DFT results

mBEEF predicts that Ba3ScPt4 (space group P4/mmm) (remark: doubtful: it includes the strain energy of another functional's geometry) has a formation enthalpy of -0.8 eV per atom.

rev-vdW-DF2 predicts that NbS3Se3Sn2 (space group R3, #146) has a formation enthalpy of -0.6 eV per atom.

MS2 gives AuCs2CuI6 (space group I4/mmm, #139) (remark: doubtful: it includes the strain energy of another functional's geometry) a formation enthalpy of -0.9 eV per atom.

optB88-vdW predicts that Ag2Cs2Se4Zr (space group C222, #21) has a formation enthalpy of -1.1 eV per atom.

r2SCAN predicts that Ge4Ir5Ni (space group Pm, #6) (remark: doubtful: it includes the strain energy of another functional's geometry) has a formation enthalpy of -0.1 eV per atom.

vdW-DF-cx predicts that Ir3NiSi2 (space group Ibam) (remark: doubtful: it includes the strain energy of another functional's geometry) has a formation enthalpy of -0.4 eV per atom.

PBEsol gives CoCu4Ni2Pt (space group I4mm, #107) a formation enthalpy of 0.1 eV per atom.

N12 gives Al2CuPt (space group Cmme, #67) a formation enthalpy of -0.6 eV per atom.

PBEsol predicts that Al6Co2CuRh2Ru (space group Pmm2, #25) has a formation enthalpy of -0.7 eV per atom.

PBEsol gives BC3V6 (space group R3, #146) a formation enthalpy of -0.5 eV per atom.

PET-MAD-S 1.6 (machine-learned potential) gives AsGa2In2P3 (space group Pm, #6) a formation enthalpy of -0.4 eV per atom.

PBEsol predicts that AlCuNb (space group Imma, #74) has a formation enthalpy of -0.3 eV per atom.

LDA gives S6SnTaTi (space group R3, #146) (remark: doubtful: it includes the strain energy of another functional's geometry) a formation enthalpy of -1.0 eV per atom.

HSE06 gives As2BaGe2 (space group P42mc, #105) a formation enthalpy of -0.6 eV per atom.

r2SCAN gives CoNi3V2 (space group P4/mmm, #123) a formation enthalpy of -0.1 eV per atom.

r2SCAN+D3(BJ)-ATM predicts that SV3 (space group I-42m, #121) has a formation enthalpy of -0.7 eV per atom.